Simulation summary

ωB97X-D3(BJ) predicts that gaseous ZrCl(NMe2)2⁻ (singlet, anion of: chlorobis(dimethylamido)zirconium) has a zero point energy (ZPE) of 4.431 eV.
r2SCAN gives an O atom (bonded to 1 In, 1 Ga and 2 Zn; 2.83 Å from the defect) at an O vacancy holding two H (charge 0; as two H on metals; the missing O was bonded to 2 In and 2 Zn; nearest metals Zn at 1.8 Å, Zn at 2.0 Å, In at 2.2 Å, Ga at 3.4 Å and Ga at 3.5 Å) in amorphous InGaZnO4 (cooled at 270 K/ps) (remark: such values missed their lab check; a learned potential made the glass; includes a lasting rearrangement of the glass) a ¹⁷O quadrupolar coupling constant C_Q of 1.14 MHz and an asymmetry ηQ of the quadrupole coupling tensor of 0.26.
B2GP-PLYP-D3(BJ)//ωB97X-D3(BJ) predicts that the dipolar dissociation (DD) channel e⁻ + B(CF3)Cl2 → Cl⁻ + [B(CF3)Cl]⁺ + e⁻ (gas phase) (remark: not checked against measurements) has a 0 K thermochemical limit for the reaction of 9.81 eV.
transition-state theory on rev-vdW-DF2//r2SCAN+rVV10 gives the reaction O-WF5* + ZnEt2 → O-WEtF4* + ZnEtF (ligand swap with a co-reactant; following O-H* + WF6 → O-WF5* + HF; the grafted W is bonded to one O of the surface) on α-cristobalite SiO2(101) with 4.9 single Si-OH groups per nm² (1.63 nm² cell) (remark: not checked against measurements; a higher saddle may lie on the way; the products lie above the transition state) a log10(k/s⁻¹) from the adsorbed state at 100 °C of 3.1, a log10(k/s⁻¹) from the adsorbed state at 200 °C of 4.9, a log10(k/s⁻¹) from the adsorbed state at 300 °C of 6.0 and a log10(k/s⁻¹) from the adsorbed state at 400 °C of 6.9.
r2SCAN+rVV10 gives a free-standing (101) film of 10 cation layers cut from polar orthorhombic (Pca21) HfO2 (polar axis c, bare) (remark: not checked against measurements; it may have no barrier to the lower form; only metastable; the k-mesh can miss a band edge) an ionisation energy EI on the P+ side of 3.20 eV, an ionization energy of the negative polar surface of 6.76 eV, an Eea (positively polarised face) of 1.62 eV, a depth of the conduction band minimum below the vacuum level of the negative polar face of 5.18 eV and a calculated bandgap (counting any surface states) of 1.58 eV.
scalar-relativistic MP2 predicts that an isolated pair of neutral Rb and Pb atoms (lowest electronic state found, relative to the separate atoms) (remark: not checked against measurements; lacks spin-orbit coupling, which matters here) has an interaction energy at a separation of 1.8 Å of 14.81 eV, an interaction energy at a separation of 2 Å of 7.509 eV, an interaction energy at a separation of 2.2 Å of 3.760 eV, an interaction energy at a separation of 2.4 Å of 1.511 eV, an interaction energy at a separation of 2.6 Å of 0.125 eV and an interaction energy at a separation of 2.8 Å of -0.658 eV.
r2SCAN-D4//ωB97X-D3(BJ) predicts that gaseous Ti(NH3)⁺ (quartet, cation of: amminetitanium) (remark: the doublet is spin-contaminated, so the true gap may differ much) has a relative electronic energy of the doublet state (quartet = 0) of 0.75 eV.
r2SCAN + SOC gives L12-ordered CuAu3 (remark: not checked against measurements) a product of bulk resistivity and electron mean free path, ρ₀λ, for constant mean free path of 11.0 ×10⁻¹⁶ Ω m².
rev-vdW-DF2 gives dissociation of adsorbed cyclo[C(CH(CH3)2)CHCC(CH3)(O)CHCH] into cyclo[C(CH(CH2)(CH3))CHCC(CH3)(O)CHCH]* and H* on Ru(10-15) (remark: this method missed its lab check) an energy barrier for the surface reaction from the adsorbed initial state of 0.34 eV.
RPBE//rev-vdW-DF2 predicts that the CH2CHCHCCHCH* fragmentation step giving CHCHCCHCH* + CH2* on an Cu(111) slab (remark: not checked against measurements) has a reaction energy relative to isolated adsorbed species, without coadsorbate interactions of 1.44 eV.
optB88-vdW//r2SCAN+rVV10 predicts that the reaction [C4H10O3Si]H* + HfCl4 → [C4H10O3Si]HfCl3* + HCl at a full inhibitor layer of butyltrihydroxysilane (bound by Si(nBu)(OH)3 → SiC4H11O3* + ½ H2; 5.4 per nm²), less one molecule per cell, on bare tungsten(110) (1.48 nm² cell) (remark: not checked against measurements; from a constrained structure, not a true saddle; the reference layer relaxed to a lower form) has a ΔETS (vs. separated reactants) of 0.18 eV and a reaction barrier from the adsorbed state of 0.72 eV.
r2SCAN predicts that Cu migration by the vacancy mechanism in TiAl3 [I4/mmm] (on Al's site, paired with a vacancy of Al) (remark: not checked against measurements; the host rearranges differently round the pair and the lone vacancy) has a solute–vacancy binding energy (positive = attractive) of 0.24 eV.
r2SCAN-D4//ωB97X-D3(BJ) predicts that the gas-phase dissociative electron attachment e⁻ + BuPO3H2 → CH3CH2CH2CH2P(O)OH + OH⁻ (parent molecule: butylphosphonic acid) (remark: not checked against measurements) has a 0 K thermochemical limit for the reaction of 3.23 eV.
harmonic transition-state theory on r2SCAN+rVV10//rev-vdW-DF2 predicts that the reaction SiF* → F* + Si* on Si-terminated C49-TiSi2(021) (axes a < c < b) (remark: the same calculation in rev-vdW-DF2 missed its lab check on barriers; the surface itself rearranges) has a 200 °C forward rate constant, log10(k/s⁻¹) of -1.3, a 300 °C forward rate constant, log10(k/s⁻¹) of 1.2, a 400 °C forward rate constant, log10(k/s⁻¹) of 2.9 and a log10 of the backward rate constant in site⁻¹ s⁻¹ at 300 °C and unit coverages of 2.7.
HSE06 gives a Be-on-Ga substitution (BeGa) in β-gallium oxide (on the 4i site with 4 O neighbours at a mean 1.85 Å) (remark: a charge may not be stable; not checked against measurements) an upper limit of the stable charge-state range of 3 e.
r2SCAN predicts that an O atom (bonded to 2 Ga and 1 Zn; 3.84 Å from the defect) at an O vacancy holding two H (charge +2; as one H on metal and a hydroxyl; the missing O was bonded to 2 Ga and 2 Zn; nearest metals Ga at 1.8 Å, Zn at 2.6 Å, Zn at 2.9 Å, Ga at 3.0 Å and Zn at 3.1 Å) in amorphous Ga-Zn-O with Ga:Zn = 1:1 (remark: such values missed their lab check; a learned potential made the glass) has a ¹⁷O quadrupolar coupling constant C_Q of 6.71 MHz and an asymmetry ηQ of the quadrupole coupling tensor of 0.38.